formula  space group  system  functional  remark  total spin moment per cell [Bohr magnetons]  largest on-site spin moment [Bohr magnetons]
HgIn4P4S  R3m  As substituting for S, 1 in 4  DFT-PBEsol  doubtful  0.481  0.102